Hf2N2O (I4/mmm) was studied in PBEsol, where its formation enthalpy equals -2.34 eV/atom.